Simulation summary

GdCoPbSi2 (Fmm2) | PBEsol+DMFT | largest lasting moment of a d shell in the paramagnet: 0.053 μB | largest instantaneous moment of a d shell: 1.319 μB | mass enhancement of the quasiparticles: 1.089
beta′-molybdenum(VI) oxide, nickel incorporated on the molybdenum sublattice (Ni_Mo) (site 1 of 2), on 1 of 8 sublattice sites | PBEsol+DMFT | largest lasting moment of a d shell in the paramagnet: 0.081 μB | largest instantaneous moment of a d shell: 1.219 μB
TaCo2Al (Fm-3m), (110) surface, 6.2 Å film | PBEsol+DMFT | largest lasting moment of a d shell in the paramagnet: 0.251 μB | largest instantaneous moment of a d shell: 1.438 μB | mass enhancement of the quasiparticles: 1.373
PrTiGe(100) surface (P4/nmm), d_slab = 4.0 Å | PBEsol+DMFT | largest lasting moment of a d shell in the paramagnet: 0.578 μB | largest instantaneous moment of a d shell: 1.731 μB | mass enhancement of the quasiparticles: 1.337
ordered CoSbTe0.25S0.75 (P1) | PBEsol+DMFT | largest lasting moment of a d shell in the paramagnet: 0.096 μB | largest instantaneous moment of a d shell: 1.361 μB | mass enhancement of the quasiparticles: 1.234
ZrV3Mo2N6 (P3m1) | PBEsol+DMFT | largest lasting moment of a d shell in the paramagnet: 0.402 μB | largest instantaneous moment of a d shell: 1.741 μB
Ti3CrN4 (R-3m) | PBEsol+DMFT | largest lasting moment of a d shell in the paramagnet: 1.827 μB | largest instantaneous moment of a d shell: 2.388 μB
hexagonal vanadium disilicide | PBEsol+DMFT | largest lasting moment of a d shell in the paramagnet: 0.209 μB | largest instantaneous moment of a d shell: 1.831 μB | mass enhancement of the quasiparticles: 1.216
TiAl3-type VPd3 | PBEsol+DMFT (remark: not the ground state) | largest lasting moment of a d shell in the paramagnet: 0.935 μB | largest instantaneous moment of a d shell: 2.151 μB | mass enhancement of the quasiparticles: 1.714
Mn3Al2Si3 (P-1), P substituting for Si (next to 1 Al and 6 Mn), 1 in 12 | PBEsol+DMFT (remark: doubtful: the result may owe much to the strain of another method's geometry) | largest lasting moment of a d shell in the paramagnet: 1.040 μB | largest instantaneous moment of a d shell: 2.148 μB
IrCo2Ga (F-43m), (110) surface, 6.2 Å film | PBEsol+DMFT | largest lasting moment of a d shell in the paramagnet: 1.798 μB | largest instantaneous moment of a d shell: 1.993 μB | mass enhancement of the quasiparticles: 5.310
VCo3(0001) surface (R-3m), d_slab = 8.0 Å | PBEsol+DMFT | largest lasting moment of a d shell in the paramagnet: 0.486 μB | largest instantaneous moment of a d shell: 1.962 μB | mass enhancement of the quasiparticles: 1.693